Simulation summary

We ran r²SCAN+U on RaCrP2O8 (space group C2/m) and found that its Cr 3d electron count per atom (filled states) is 3.9, its VBM-referenced center of mass of the occupied Cr 3d partial DOS is -3.30 eV, its P 3p electron count per atom (filled states) is 1.0, its VBM-referenced center of mass of the occupied P 3p partial DOS is -5.36 eV, its O 2p electron count per atom (filled states) is 5.0 and its VBM-referenced center of mass of the occupied O 2p partial DOS is -3.19 eV.
When Ga3La10Te3 (space group P-62m) is calculated with DFT-r2SCAN, the Ga 4p electron count per atom (filled states) is 2.3, the DOS-weighted average of E − E_F over occupied Ga 4p states is -0.86 eV, the Te 5s electron count per atom (filled states) is 1.6, the DOS-weighted average of E − E_F over occupied Te 5s states is -12.03 eV, the Te 5p electron count per atom (filled states) is 4.2 and the DOS-weighted average of E − E_F over occupied Te 5p states is -3.90 eV.
We ran DFT-r2SCAN on Pt6PdU (space group P4/mmm) and found that its Pt 5d electron count per atom (filled states) is 8.9 and its DOS-weighted average of E − E_F over occupied Pt 5d states is -3.38 eV.
We ran DFT-r2SCAN on MoLaN3 (space group Ama2) and found that its La 5d electron count per atom (filled states) is 1.3, its VBM-referenced center of mass of the occupied La 5d partial DOS is -2.72 eV, its La 4f electron count per atom (filled states) is 0.2, its VBM-referenced center of mass of the occupied La 4f partial DOS is -1.47 eV, its Mo 4d electron count per atom (filled states) is 3.8 and its VBM-referenced center of mass of the occupied Mo 4d partial DOS is -3.72 eV.
When Sn2GaAg (space group P4/mmm) is calculated with DFT-r2SCAN, the Ag 4d electron count per atom (filled states) is 9.8, the DOS-weighted average of E − E_F over occupied Ag 4d states is -5.18 eV, the Ga 4s electron count per atom (filled states) is 1.5, the DOS-weighted average of E − E_F over occupied Ga 4s states is -4.90 eV, the Ga 4p electron count per atom (filled states) is 1.6 and the DOS-weighted average of E − E_F over occupied Ga 4p states is -4.46 eV.
When FeCrV6 (space group Cmmm) is calculated with DFT-r2SCAN, the V 3d electron count per atom (filled states) is 4.0, the DOS-weighted average of E − E_F over occupied V 3d states is -1.60 eV, the Cr 3d electron count per atom (filled states) is 5.2, the DOS-weighted average of E − E_F over occupied Cr 3d states is -1.81 eV, the Fe 3d electron count per atom (filled states) is 6.8 and the DOS-weighted average of E − E_F over occupied Fe 3d states is -2.32 eV.
When Ga2Ag2Mg (space group C2/m) is calculated with DFT-r2SCAN, the Ag 4d electron count per atom (filled states) is 9.8, the DOS-weighted average of E − E_F over occupied Ag 4d states is -5.37 eV, the Ga 4s electron count per atom (filled states) is 1.4, the DOS-weighted average of E − E_F over occupied Ga 4s states is -6.02 eV, the Ga 4p electron count per atom (filled states) is 2.5 and the DOS-weighted average of E − E_F over occupied Ga 4p states is -3.36 eV.
We ran DFT-r2SCAN on LaY4Pd5 (space group P4/mmm) and found that its Pd 4d electron count per atom (filled states) is 9.3 and its DOS-weighted average of E − E_F over occupied Pd 4d states is -3.39 eV.
We ran DFT-r2SCAN on InRh3Nb2 (space group P4/mmm) and found that its In 5p electron count per atom (filled states) is 2.1 and its DOS-weighted average of E − E_F over occupied In 5p states is -4.04 eV.
When Zn3Au4La2Ge (space group P-4m2) is calculated with DFT-r2SCAN, the Zn 3d electron count per atom (filled states) is 10, the DOS-weighted average of E − E_F over occupied Zn 3d states is -7.53 eV, the Ge 4s electron count per atom (filled states) is 1.6, the DOS-weighted average of E − E_F over occupied Ge 4s states is -8.84 eV, the Ge 4p electron count per atom (filled states) is 3.2 and the DOS-weighted average of E − E_F over occupied Ge 4p states is -3.37 eV.
When Pu3CeK3Se8 (space group R-3m) is calculated with r²SCAN+rVV10, the K 3p electron count per atom (filled states) is 6.0, the DOS-weighted average of E − E_F over occupied K 3p states is -14.03 eV, the Ce 5d electron count per atom (filled states) is 1.9, the Ce 4f electron count per atom (filled states) is 1.0, the DOS-weighted average of E − E_F over occupied Ce 4f states is -0.66 eV and the Pu 6d electron count per atom (filled states) is 2.1.
We ran r²SCAN+rVV10 on C2H5Cl3O (space group Pca21) and found that its Cl 3p electron count per atom (filled states) is 5.1 and its VBM-referenced center of mass of the occupied Cl 3p partial DOS is -2.24 eV.
When Ag4Ba (space group Fmmm) is calculated with DFT-r2SCAN, the Ba 5p electron count per atom (filled states) is 6.0, the DOS-weighted average of E − E_F over occupied Ba 5p states is -14.05 eV, the Ag 4d electron count per atom (filled states) is 9.9 and the DOS-weighted average of E − E_F over occupied Ag 4d states is -4.75 eV.
We ran DFT-r2SCAN on La3Ir4Si4 (space group Immm) and found that its Si 3p electron count per atom (filled states) is 2.8 and its DOS-weighted average of E − E_F over occupied Si 3p states is -3.71 eV.
We ran DFT-r2SCAN on BaSiO3 (space group P212121) and found that its Ba 5p electron count per atom (filled states) is 5.9, its VBM-referenced center of mass of the occupied Ba 5p partial DOS is -10.10 eV, its Si 3p electron count per atom (filled states) is 0.9, its VBM-referenced center of mass of the occupied Si 3p partial DOS is -3.83 eV, its O 2p electron count per atom (filled states) is 5.2 and its VBM-referenced center of mass of the occupied O 2p partial DOS is -1.99 eV.
When Ca2HfRh4As3 (space group P-4m2) is calculated with DFT-r2SCAN, the Hf 5d electron count per atom (filled states) is 3.0, the DOS-weighted average of E − E_F over occupied Hf 5d states is -3.05 eV, the Rh 4d electron count per atom (filled states) is 8.4, the DOS-weighted average of E − E_F over occupied Rh 4d states is -2.89 eV, the As 4s electron count per atom (filled states) is 1.6 and the DOS-weighted average of E − E_F over occupied As 4s states is -12.15 eV.
We ran r²SCAN+rVV10 on AgBaSeI (space group R-3m) and found that its Ag 4d electron count per atom (filled states) is 9.9, its VBM-referenced center of mass of the occupied Ag 4d partial DOS is -3.18 eV, its Ba 5p electron count per atom (filled states) is 6.0, its VBM-referenced center of mass of the occupied Ba 5p partial DOS is -12.47 eV, its Se 4p electron count per atom (filled states) is 5.2 and its VBM-referenced center of mass of the occupied Se 4p partial DOS is -2.08 eV.
We ran DFT-r2SCAN on Sn5Ag4Ba2 (space group Immm) and found that its Ba 5p electron count per atom (filled states) is 6.0, its DOS-weighted average of E − E_F over occupied Ba 5p states is -13.93 eV, its Ag 4d electron count per atom (filled states) is 9.8, its DOS-weighted average of E − E_F over occupied Ag 4d states is -5.13 eV, its Sn 5s electron count per atom (filled states) is 1.6 and its DOS-weighted average of E − E_F over occupied Sn 5s states is -7.18 eV.
We ran r²SCAN+U+rVV10 on VInPbCl6 (space group P312) and found that its V 3d electron count per atom (filled states) is 3.4, its VBM-referenced center of mass of the occupied V 3d partial DOS is -2.47 eV, its Cl 3p electron count per atom (filled states) is 5.4 and its VBM-referenced center of mass of the occupied Cl 3p partial DOS is -3.05 eV.
When Bi2Ba3S7 (space group C2/m) is calculated with r²SCAN+rVV10, the Ba 5p electron count per atom (filled states) is 6.0, the VBM-referenced center of mass of the occupied Ba 5p partial DOS is -11.77 eV, the Bi 6s electron count per atom (filled states) is 1.9, the VBM-referenced center of mass of the occupied Bi 6s partial DOS is -10.05 eV, the Bi 6p electron count per atom (filled states) is 2.4 and the S 3p electron count per atom (filled states) is 4.9.
We ran DFT-r2SCAN on TaCa2Na3O6 (space group C2/m) and found that its Ta 5d electron count per atom (filled states) is 2.4, its VBM-referenced center of mass of the occupied Ta 5d partial DOS is -2.83 eV, its O 2p electron count per atom (filled states) is 5.2 and its VBM-referenced center of mass of the occupied O 2p partial DOS is -1.36 eV.
When In4Ni2La5 (space group Pbam) is calculated with DFT-r2SCAN, the La 5d electron count per atom (filled states) is 2.2, the DOS-weighted average of E − E_F over occupied La 5d states is -1.89 eV, the La 4f electron count per atom (filled states) is 0.2, the DOS-weighted average of E − E_F over occupied La 4f states is -1.22 eV, the Ni 3d electron count per atom (filled states) is 8.9 and the DOS-weighted average of E − E_F over occupied Ni 3d states is -1.87 eV.
We ran DFT-r2SCAN on TaGeSi (space group P4/nmm) and found that its Si 3p electron count per atom (filled states) is 2.8 and its DOS-weighted average of E − E_F over occupied Si 3p states is -4.19 eV.
We ran r²SCAN+rVV10 on YLaBa2Se4 (space group P2/m) and found that its Ba 5p electron count per atom (filled states) is 6.0, its DOS-weighted average of E − E_F over occupied Ba 5p states is -14.43 eV, its La 5d electron count per atom (filled states) is 2.1, its La 4f electron count per atom (filled states) is 0.2, its DOS-weighted average of E − E_F over occupied La 4f states is -2.89 eV and its Y 4d electron count per atom (filled states) is 2.0.